Computed values

Compound, System, Method, Remark, Result
a-SiC:H with 42 at.% H (modeled as Si40C44H60), "reaction Si-Si + H2S → Si-SH + H-Si of one molecule with one Si-Si bond, at one 2.39 Å bond picked for a low product, with the attacked Si bonded to 2 C and 2 Si, and the leaving Si to 1 H, 2 C and 1 Si at angles of 98°, 116° and 116° to the bond", PBE0-D3(BJ) on r2SCAN+rVV10 geometries, "barely checked against measurements; the glass is a bond-switching model; other bonds change too; probably about 0.2 eV too low, to judge by coupled cluster on molecules", saddle-point energy (isolated molecule + pristine glass taken as zero) 1.90 eV; reaction barrier measured from the molecule's most stable state beside the bond 1.80 eV
β-Si3N4(0001) terminated with 6.0 OH and 6.0 NH groups per nm², "reaction O-H* + WF6 → O-WF5* + HF (first ligand exchange), periodic cell with a 1.50 nm² cross section", r2SCAN+rVV10, this method missed its lab check on barriers; a lower path may exist, relative energy of the TS (separated reactants = 0) 0.45 eV; reverse barrier height measured from the adsorbed product state 0.82 eV
amorphous Al2SiO5, "reaction Si-O + HCl → Si-Cl + H-O of one molecule with one Si-O bond, lowest found in a search over such bonds", rev-vdW-DF2 on r2SCAN+rVV10 geometries, "barely checked against measurements; a learned potential made the glass; probably about 0.2 eV too low, to judge by coupled cluster on molecules; the search is unsure in glasses with a metal; the molecule may have easier ways to react; the attacked bond doesn't fully break; includes a lasting rearrangement of the glass", saddle-point energy (isolated molecule + pristine glass taken as zero) 1.07 eV
porous OSG low-k dielectric (SiCOH) with Si:CH3 = 3:2 (represented by Si27C18O45H54), "reaction Si-O + H2S → Si-SH + H-O of one molecule with one Si-O bond, for one reaction site picked to give a low-energy product, where O joining 2 Si at 151° is displaced from Si bonded to 3 O and 1 C, breaking a 1.63 Å bond", r2SCAN on r2SCAN+rVV10 geometries, "barely checked against measurements; the glass is a bond-switching model; probably about 0.2 eV too low, to judge by coupled cluster on molecules", saddle-point energy (isolated molecule + pristine glass taken as zero) 1.76 eV; reaction barrier measured from the molecule's most stable state beside the bond 1.95 eV
amorphous HfAl2O5, "reaction Hf-O + H2 → Hf-H + H-O of one molecule with one Hf-O bond, at one 2.11 Å bond picked as typical, with the attacked Hf bonded to 7 O, and the leaving O to 2 Al and 1 Hf at angles of 100° and 101° to the bond", PBE0-D3(BJ) on r2SCAN+rVV10 geometries, "barely checked against measurements; a learned potential made the glass; other bonds change too; probably about 0.2 eV too low, to judge by coupled cluster on molecules; the search is unsure in glasses with a metal; the attacked bond doesn't fully break", saddle-point energy (isolated molecule + pristine glass taken as zero) 2.45 eV; reaction barrier measured from the molecule's most stable state beside the bond 1.58 eV
Si52N56H16 model of Si-rich a-SiN:H with 13% hydrogen content, "reaction Si-Si + NH3 → Si-NH2 + H-Si of one molecule with one Si-Si bond, local geometry of one site picked for a low-lying saddle point: 2.6 Å bond from the attacked Si (bound to 2 N, 2 Si) to the leaving Si (bound to 1 N, 3 Si, angles to the bond 109°, 112° and 126°)", r2SCAN on r2SCAN+rVV10 geometries, "barely checked against measurements; the glass is a bond-switching model; probably about 0.2 eV too low, to judge by coupled cluster on molecules; a higher saddle may lie on the way", saddle-point energy (isolated molecule + pristine glass taken as zero) 0.72 eV; reaction barrier measured from the molecule's most stable state beside the bond 1.05 eV
BSG oxide with a 4:15 B-to-Si atomic ratio (simulation cell Si30B8O72), "reaction B-O + H2 → B-H + H-O of one molecule with one B-O bond, B–O scission at a site chosen as representative, 1.37 Å bond, target B bound to 3 O, leaving-group O shared by 1 B and 1 Si with a bridging angle of 118°", PBE0-D3(BJ) on r2SCAN+rVV10 geometries, "barely checked against measurements; the glass is a bond-switching model; probably about 0.2 eV too low, to judge by coupled cluster on molecules; the attacked bond doesn't fully break", saddle-point energy (isolated molecule + pristine glass taken as zero) 2.00 eV; reaction barrier measured from the molecule's most stable state beside the bond 1.47 eV
organosilicate glass (SiCOH) with CH2 as a quarter of its bridges (modelled as Si32C16O48H32), "reaction Si-C + H2S → Si-SH + H-C of one molecule with one Si-C bond, at one 1.87 Å bond picked for a low transition state, with the attacked Si bonded to 2 O and 2 C, and the leaving C to 2 H and 2 Si at angles of 109°, 110° and 111° to the bond", r2SCAN+rVV10, "barely checked against measurements; the glass is a bond-switching model; probably about 0.2 eV too low, to judge by coupled cluster on molecules", saddle-point energy (isolated molecule + pristine glass taken as zero) 1.82 eV; reaction barrier measured from the molecule's most stable state beside the bond 2.41 eV
a-GeSe, "reaction Ge-Ge + HF → Ge-F + H-Ge of one molecule with one Ge-Ge bond, single 2.62 Å Ge–Ge bond, a low-TS choice, attacked Ge linked to 2 Se and 2 Ge, leaving Ge linked to 1 Se and 2 Ge at angles of 81° and 101° to the bond", r2SCAN+rVV10, "barely checked against measurements; a learned potential made the glass; other bonds change too; probably about 0.2 eV too low, to judge by coupled cluster on molecules", saddle-point energy (isolated molecule + pristine glass taken as zero) 0.90 eV; reaction barrier measured from the molecule's most stable state beside the bond 0.68 eV
organosilicate glass (SiCOH) with CH3/Si = 1/3 (Si30C10O55H30 model), "reaction Si-O + CH3OH → Si-OCH3 + H-O of one molecule with one Si-O bond, arithmetic mean across 3 typical bonds", rev-vdW-DF2 on r2SCAN+rVV10 geometries, "barely checked against measurements; the glass is a bond-switching model; probably about 0.2 eV too low, to judge by coupled cluster on molecules", saddle-point energy (isolated molecule + pristine glass taken as zero) 1.39 eV; reaction barrier measured from the molecule's most stable state beside the bond 1.59 eV
a-La2Hf2O7, "reaction La-O + H2O → La-OH + H-O of one molecule with one La-O bond, lowest identified by screening such bonds", PBE0-D3(BJ) on r2SCAN+rVV10 geometries, "barely checked against measurements; a learned potential made the glass; probably about 0.2 eV too low, to judge by coupled cluster on molecules; the search is unsure in glasses with a metal; the attacked bond doesn't fully break; the energy may include a settling of the glass", saddle-point energy (isolated molecule + pristine glass taken as zero) -0.91 eV
"amorphous SiO2 of ordinary density, built by bond switching", "reaction Si-O + H2 → Si-H + H-O of one molecule with one Si-O bond, at one 1.62 Å bond picked as typical, with the attacked Si bonded to 4 O, and the leaving O to 2 Si at an angle of 127° to the bond", PBE0-D3(BJ) on r2SCAN+rVV10 geometries, "barely checked against measurements; the glass is a bond-switching model; probably about 0.2 eV too low, to judge by coupled cluster on molecules", saddle-point energy (isolated molecule + pristine glass taken as zero) 2.63 eV; reaction barrier measured from the molecule's most stable state beside the bond 2.67 eV